First-principles data

Crystal; System; Theory; Remark; O 1s binding energy shift in the initial-state approximation, relative to the O mean in the pristine film [eV]; ΔEB(O 1s, initial state) with respect to the same site in the defect-free cell [eV]
amorphous InGaZnO4; "O atom (bonded to 1 In, 1 Ga and 2 Zn; 3.08 Å from the defect) at interstitial H (charge +1; as a hydroxyl; nearest metals Zn at 2.3 Å, Ga at 2.5 Å, Zn at 2.6 Å, Ga at 2.7 Å and Zn at 3.4 Å)"; DFT-r2SCAN; "not checked against measurements; a learned potential made the glass; without the cell's charged background, about 0.2 eV higher per unit of positive charge; with the core hole its sign may differ"; 0.14; 0.13